DFT results

Calculations on the initial uptake of HfI4 after the inhibitor butanethiol (100 Pa; a layer with a one-molecule gap in each cell wherever it stays) on clean Cu(111) surface versus an a-SiO₂ surface with 4.1 OH groups per nm² (precursor partial pressure 10 Pa) with transition-state theory on optB88-vdW//r²SCAN+rVV10 (no better than guessing on published processes) (remark: r2SCAN+rVV10 missed its lab check on sticking probabilities; first steps on ideal surfaces, not a film's selectivity; one patch of a glass that a learned potential made; the limits are for a further step that takes 1 s or no time; the reference surface relaxed to a lower form; the slab has a lower form; this approach missed its lab check on selectivity; uptake on Cu(111) is rough) yield a lower bound on the uptake rate on Cu(111) relative to that on SiO₂ at 150 °C, as log10 of -19.6, a lower bound on the uptake rate on Cu(111) relative to that on SiO₂ at 250 °C, as log10 of -19.1, an upper bound of log_10(r_Cu(111)/r_SiO₂), r = uptake rate, at 150 °C of -12.6 and an upper bound of log_10(r_Cu(111)/r_SiO₂), r = uptake rate, at 250 °C of -11.3.